W2NiBe2Si in Cmcm
functional: r²SCAN
atomic volume: 11.2 Å³/atom

AuSn3Sr in I4mm
functional: r²SCAN
theoretical E_gap: 0.00 eV

Rb3STe2 in P-62m
functional: r²SCAN+rVV10
theoretical E_gap: 0.68 eV

KMn5O10 in P-1
functional: r²SCAN+U
maximum on-site magnetic moment: 3.24 μ_B
magnetisation μ0M: 0.62 T
min(E_non-FM) − EFM: -7 meV per magnetic atom

CsCaThCl7 in Cmcm
functional: r²SCAN+rVV10
atomic volume: 29.1 Å³/atom

C3N2Ta3Ti2 in I4/mmm
functional: r²SCAN
E_form: -1.15 eV atom⁻¹

Al3Na4O14Si3 in C2
functional: r²SCAN
atomic volume: 14.2 Å³/atom

CaB4 in P4/mbm
functional: PBE
E_form: -0.40 eV atom⁻¹

MnZnAl in I4mm
functional: r²SCAN
atomic volume: 14.2 Å³/atom

Rb2SiTe4Zn in I-42m
functional: HSE06
theoretical E_gap: 1.87 eV

H2NPZn2 in Cm
functional: r²SCAN
theoretical E_gap: 1.30 eV

Fe2MnNi3O8 in R-3m
functional: r²SCAN+U
E_form: -1.56 eV atom⁻¹

As3Cs2 in Fmmm
functional: AFQMC on cohesion (against r²SCAN)
change in cohesive energy on going from DFT to auxiliary-field QMC: 0.01 eV atom⁻¹

Cl2FeI in C2
functional: PBE
theoretical min. direct gap: 1.24 eV

BrCuO2Sr2 in R-3m
functional: r²SCAN+rVV10
E_form: -2.30 eV atom⁻¹

Bi4La3Pt3 in I-43d
functional: HSE06
theoretical E_gap: 0.00 eV